We ran r2SCAN on r2SCAN+rVV10 geometries on a Si atom (in H8NSi3; bonded to 3 H and N; Si-N 1.75 Å) of reacted trisilylamine (split into H8NSi3 (on Ge) and H (on Ge)) on bare Ge(100), with buckled dimers (p(2×2)) (coverage 0.78 per nm²) (remark: other products may be lower) and found that its net Bader charge of the silicon atom in the ground state is 2.71 e, its Bader charge on core-ionised Si, counting the hole's positive charge is 2.04 e and its ΔN_Bader of the adsorbate (core-hole state minus ground state, overestimates charge transfer) is 0.26.
When pseudomorphic Ag on Os(0001) (1 monolayer) is calculated with r2SCAN+rVV10, the electron work function is 4.83 eV, the shortest bond from the contact layer to a substrate Os atom is 2.91 Å, the Bader charge per atom in the first layer is -0.02 e, the magnitude of the Hirshfeld spin population N↑ − N↓ per atom in the top layer is 0.00 Bohr magnetons and the E_d − E_F of the surface layer is -4.51 eV.
When gaseous SiS2⁻ (doublet, anion of: silicon disulfide) is calculated with ωB97X-D3(BJ), the centre-to-ligand Si–S distance is 1.999 Å and the S–Si–S angle is 134 deg.
We ran transition-state theory on rev-vdW-DF2//r2SCAN+rVV10 on the reaction O-H* + HfBr4 → O-HfBr3* + HBr (first ligand exchange) on α-cristobalite SiO2(101) with 4.9 single silanols per nm² (1.63 nm² cell) (remark: r2SCAN+rVV10 missed its lab check on barriers; a lower path may exist) and found that its log k (base 10, s⁻¹) referenced to the adsorbed state, T = 300 °C is 8.2 and its log k (base 10, s⁻¹) referenced to the adsorbed state, T = 400 °C is 8.9.
We ran DD-PBE0 on N_O in a-InGaZnO4 (at an O site originally bonded to Ga at 1.81 Å, Zn at 2.00 Å, In at 2.10 Å) (remark: a learned potential made the glass; not checked against measurements, and a related check on crystals missed; a single hole may be bound too weakly; one site in one model) and found that its U_eff is -0.07 eV.
We ran DFT-r2SCAN on a Ga atom (neighbours O at 1.81, 1.86, 1.87 and 2.00 Å; nearest metal Ga at 2.88 Å; 2.45 Å from the defect) at an O vacancy (charge +2; the missing O was bonded to 1 In and 2 Ga; nearest metals Ga at 2.4 Å, In at 2.5 Å, Ga at 2.9 Å, Ga at 2.9 Å and Ga at 3.3 Å) in amorphous In-Ga-Zn-O (In:Ga:Zn = 1:4:1) (remark: not checked against measurements; a learned potential made the glass; without the cell's charged background, about 0.2 eV higher per unit of positive charge; with the core hole its sign may differ) and found that its initial-state chemical shift of the Ga 1s binding energy from its mean in the defect-free film is 0.90 eV and its change in the atom's initial-state Ga 1s binding energy on introducing the defect is 0.93 eV.
When gaseous Mg(OAc)2 (name: bis(acetato)magnesium) is calculated with ωB97M-V//ωB97X-D3(BJ) (remark: not checked against measurements; the ion is at best metastable), the adiabatic electron affinity (AEA) is -0.25 eV and the vertical photodetachment energy of the anion is 0.60 eV.
When the reaction Hf(OtBu)4 → Hf(OtBu)3* + OtBu* (Hf(OtBu)4 = tetrakis(tert-butoxo)hafnium) at a full inhibitor layer of pyridine (bound by pyridine → C5H4N* + ½ H2; 4.7 per nm²), less one molecule per cell, on bare (111) face of copper (1.48 nm² cell, gas at 10 Pa) is calculated with transition-state theory on rev-vdW-DF2//r2SCAN+rVV10 (remark: not checked against measurements; a surface atom is drawn up, over an unknown barrier; from a constrained structure, not a true saddle; the final products' energy is unknown; with estimated vibrations), the lg(r_net / s⁻¹) per site, competing pathways excluded, T = 150 °C is -38.3, the lg(r_net / s⁻¹) per site, competing pathways excluded, T = 250 °C is -31.9 and the lg(r_net / s⁻¹) per site, competing pathways excluded, T = 350 °C is -27.4.